Computed values

Formula  Symmetry  System  Theory  Remark  Result
SnTe2  P6_3mc, hexagonal  ε_biax = -2% in the (0001) plane  LDA  doubtful: it relaxed to a cell whose proportions differ from the given one's by over 8%  density of states within about 0.2 eV of the Fermi energy 0.529 states/eV per atom; elastic strain energy 4.820 meV/atom; average in-plane stress (σxx + σyy)/2 (tensile > 0) -1.290 GPa
ordered Ta0.2Nb0.8  C2/m, monoclinic  constrained to the ZrNb4 lattice  PBEsol  -  density of states within about 0.2 eV of the Fermi energy 1.518 states/eV per atom
Cu7Ni2  P-31m, trigonal  -  r2SCAN+rVV10  -  density of states within about 0.2 eV of the Fermi energy 0.492 states/eV per atom
MoCl3  Pm-3m, cubic  under 1 GPa pressure  PBEsol  -  density of states within about 0.2 eV of the Fermi energy 1.124 states/eV per atom; avg. Fermi velocity vF 4.079 10⁵ m/s